{"formula": "HfN₄Si₂", "sg": "#14", "xc": "r2SCAN+rVV10", "net magnetic moment μ [μB/atom]": 0.00}
{"formula": "AgCr₂CuMn₂O₈", "sg": "#44", "xc": "r2SCAN+U", "net magnetic moment μ [μB/atom]": 0.86}
{"formula": "Br₅Ga₃", "sg": "#1", "xc": "r2SCAN+rVV10", "net magnetic moment μ [μB/atom]": 0.00}
{"formula": "ScIrZnGa", "sg": "Pmn21", "xc": "r2SCAN meta-GGA", "net magnetic moment μ [μB/atom]": 0.00}
{"formula": "NO₄Ta₃", "sg": "#176", "xc": "r2SCAN meta-GGA", "net magnetic moment μ [μB/atom]": 0.00}
{"formula": "IrRh₄Zr", "sg": "#65", "xc": "r2SCAN meta-GGA", "net magnetic moment μ [μB/atom]": 0.00}
{"formula": "CaYCuO3", "sg": "P21/c", "xc": "r2SCAN meta-GGA", "net magnetic moment μ [μB/atom]": 0.00}
{"formula": "CaLiP", "sg": "#194", "xc": "r2SCAN meta-GGA", "net magnetic moment μ [μB/atom]": 0.00}
{"formula": "AlC₃N₅", "sg": "#19", "xc": "r2SCAN+rVV10", "net magnetic moment μ [μB/atom]": 0.00}
{"formula": "CoGa₂Te₆V", "sg": "#194", "xc": "r2SCAN+rVV10", "remark": "the magnetic order is undecided", "net magnetic moment μ [μB/atom]": 0.00}
{"formula": "CoMo", "sg": "#11", "xc": "r2SCAN meta-GGA", "remark": "the magnetic order is undecided", "net magnetic moment μ [μB/atom]": 0.91}
{"formula": "Ca₃HfO₅", "sg": "#14", "xc": "r2SCAN meta-GGA", "net magnetic moment μ [μB/atom]": 0.00}